1. B19 IrW: PET-OMat-S (machine-learned potential) bulk modulus B_0 314 GPa
2. Al5CuAg4 (P4/mmm): MACE-MPA-0 (machine-learned potential) bulk modulus B_0 85 GPa
3. TaRh2 (Immm), on the lattice of TaPd2: PET-OMat-S (machine-learned potential) bulk modulus B_0 201 GPa
4. TlCdSbS (R3m): PBEsol bulk modulus B_0 44 GPa
5. HgSn2S3 (I4/mmm): LDA bulk modulus B_0 70 GPa
6. TlRuCrO6 (P312): SevenNet-0 (machine-learned potential) bulk modulus B_0 80 GPa
7. ZrSO (Pnma): rVV10 bulk modulus B_0 104 GPa
8. InFe2Ti (P4/mmm): rVV10 bulk modulus B_0 147 GPa
9. Mo5Ta2 (C2/m): EAM (force field) bulk modulus B_0 241 GPa
10. Na2PbHfSe4 (P2/m): PET-OMat-S (machine-learned potential) bulk modulus B_0 36 GPa
11. Ba2AgAl (R3m): PBEsol bulk modulus B_0 13 GPa
12. Cu2Au3Ba (P6/mmm): PBEsol bulk modulus B_0 100 GPa
13. Al5Ti4Ir (P4/mmm): PET-MAD-S 1.6 (machine-learned potential) bulk modulus B_0 124 GPa
14. Ni2La2O7 (Fd-3m): r2SCAN bulk modulus B_0 178 GPa
15. InGeSb (R3m): LDA bulk modulus B_0 35 GPa
16. Zn2CdMg3S6 (Cm): PET-OMAD-S (machine-learned potential) bulk modulus B_0 62 GPa
17. Al3MoC4 (R-3m), on the lattice of Ti3MoC4: PBEsol bulk modulus B_0 204 GPa
18. Mg2NbN3 (C2/c), on the lattice of Mg2SbN3: r2SCAN bulk modulus B_0 135 GPa
19. KCsSe (P4/nmm): PBEsol bulk modulus B_0 16 GPa
20. NiFe2Si (P4/mmm): PBEsol bulk modulus B_0 225 GPa
21. La5BaTe8 (I-4): SevenNet-0 (machine-learned potential) bulk modulus B_0 43 GPa
22. Zr6GeSb2 (P-62m), P-62m order with 42% unlike pairs: PET-MAD-S 1.6 (machine-learned potential) bulk modulus B_0 115 GPa
23. AlNa2H5 (P4/mmm): N12 bulk modulus B_0 25 GPa
24. titanium monosulfide (P6_3/mmc): HSE06 bulk modulus B_0 157 GPa
25. MgNi2Al (P4/mmm): MACE-MPA-0 (machine-learned potential) bulk modulus B_0 112 GPa
26. ZrY2O2 (I4/mmm): PBEsol bulk modulus B_0 59 GPa
27. AgCoTi2 (I4/mmm): PET-OMat-S (machine-learned potential) bulk modulus B_0 116 GPa
28. NbAs2 (C2/m), started as C2/m: PBEsol bulk modulus B_0 139 GPa
29. InLiNaSbS4 (P2/m): PET-OMAD-S (machine-learned potential) bulk modulus B_0 48 GPa
30. CuPd2W (Fmmm): MACE-MPA-0 (machine-learned potential) bulk modulus B_0 210 GPa
31. SrB2S4 (I4/m): PET-MAD-S 1.6 (machine-learned potential) bulk modulus B_0 34 GPa
32. ordered Hg0.2Cd0.8S0.6Se0.4 (Imm2): PET-MAD-S 1.6 (machine-learned potential) bulk modulus B_0 54 GPa